Simulation summary

r2SCAN+rVV10 run on Zn(OCN)2 (P-3m1) finished: computed min. direct gap = 4.55 eV
hybrid DFT (HSE06) run on diopside-type CaMgGe2O6 finished: computed min. direct gap = 5.29 eV